Calculated properties

[DFT-r2SCAN] a-InGaZnO₄ (low density, 5.53 g/cc), Zn atom (bonded to 4 O; 3.09 Å from the defect) at an O vacancy holding one H (charge +1; as H on metal; the missing O was bonded to 1 In and 2 Zn; nearest metals Zn at 1.5 Å, Zn at 1.6 Å, In at 2.5 Å, Ga at 2.9 Å and Zn at 3.4 Å) (remark: not checked against measurements; a learned potential made the glass; without the cell's charged background, about 0.2 eV higher per unit of positive charge; with the core hole its sign may differ): initial-state Zn 1s binding-energy shift (relative to its element's mean in the defect-free film) = -0.03 eV, initial-state Zn 1s binding-energy shift (relative to the same atom without the defect) = -0.30 eV
[DFT-r2SCAN] amorphous InGaZnO_x (In/Ga/Zn molar ratio 1/1/4), Zn atom (bonded to 4 O; 3.21 Å from the defect) at an O vacancy holding two H (charge +2; as one H on metal and a hydroxyl; the missing O was bonded to 1 In and 3 Zn; nearest metals Zn at 1.9 Å, Zn at 2.0 Å, Zn at 2.4 Å, In at 2.6 Å and Ga at 3.1 Å) (remark: not checked against measurements; a learned potential made the glass; without the cell's charged background, about 0.2 eV higher per unit of positive charge; with the core hole its sign may differ): initial-state Zn 1s binding-energy shift (relative to its element's mean in the defect-free film) = -0.01 eV, initial-state Zn 1s binding-energy shift (relative to the same atom without the defect) = 0.24 eV